Computed values

diamond cubic silicon (Fd3̄m, cubic), C at an interstitial site neighboring F at an interstitial site, in its lowest form at each charge by HSE06 -> relaxation volume ΔV_rel of the 0 charge state 15.6 Å^3, min. slope of formation energy vs. (001) biaxial tensile strain across orientational variants of the defect, charge 0 -194 meV/%, largest (most positive or least negative) strain derivative of the formation energy among defect orientations, (001) biaxial tension, q = 0 28 meV/%, strain derivative of the defect formation energy for uniaxial stress along [110] (tensile strain positive), charge state 0, minimum over defect orientations -115 meV/%, strain derivative of the defect formation energy for uniaxial stress along [110] (tensile strain positive), charge state 0, maximum over defect orientations 56 meV/%